First-principles data

crystal	case	functional	remark	intrinsic-atomic-orbital (IAO) charge of Si (ground state) [e]
Al₂O₃ on a 4H-SiC(0001) substrate	Si atom (bonded to 4 C at 1.86 to 1.91 Å; 3.6 Å from the defect's centre; 3.3 Å into the 4H-SiC from the interface at the Si face (0001) of 4H-SiC) at interstitial H (charge -1; 5.2 Å into the 4H-SiC from the interface at the Si face (0001) of 4H-SiC) in a stack	HSE06 hybrid DFT	one small model of the interface	1.06
Si(001)/SiO₂/Hf₀.₅Zr₀.₅O₂ stack	Si atom (bonded to 3 Si at 2.35 to 2.42 Å; 0.0 Å from the defect's centre; 0.6 Å into the Si from the Si/SiO2 interface at the channel's upper face) at a Si dangling bond (backed by three Si) (charge 0; spin moment 1 μB; 0.6 Å into the Si from the Si/SiO2 interface at the channel's upper face) in a stack	HSE06 hybrid DFT	one small model of the interface	-0.04
SiO2 on Si(110)	Si atom (bonded to 1 O at 1.62 Å and 3 Si at 2.32 to 2.34 Å; bonded to the added O; 3.2 Å into the Si from the interface) at interstitial O (charge 0; 2.0 Å into the Si from the interface) in a stack	HSE06 hybrid DFT	one small model of the interface	0.57
SiO₂ on (110)-oriented Si₀.₇₅Ge₀.₂₅ strained to match the silicon lattice	Si atom (bonded to 4 O at 1.59 to 1.63 Å; bonded to the added O; 4.3 Å into the amorphous SiO2 from the interface) at a Si dangling bond (backed by three O) with added OH (charge 0; 4.5 Å into the amorphous SiO2 from the interface) in a stack	HSE06 hybrid DFT	one small model of the interface	1.84